An In atom (neighbours O at 2.04, 2.09, 2.10, 2.18 and 2.33 Å; nearest metal Ga at 2.98 Å; 4.19 Å from the defect) at an O vacancy (charge +1; the missing O was bonded to 2 In and 1 Ga; nearest metals Ga at 2.0 Å, In at 2.3 Å, In at 2.6 Å, Zn at 2.8 Å and In at 3.1 Å) in non-crystalline InGaZnO4 formed by cooling at 270 kelvin per picosecond was studied in DFT-r2SCAN (remark: a learned potential made the glass; this form is never the stable one in HSE06), where its s-projected atomic spin population (PAW sphere) equals 0.005 electrons, its p-projected spin density integrated over the atomic PAW sphere equals 0.002 electrons and its d-projected spin population within the atomic PAW sphere equals 0.000 electrons.